DFT results

HfTa3Se3O5 (Pmm2, #25) | DFT (PBEsol) (remark: doubtful: the cell and its end members may not have kept one structure) | mixing energy relative to HfTa3O8 and HfTa3Se8 in the Pmmm structure 95.72 meV/atom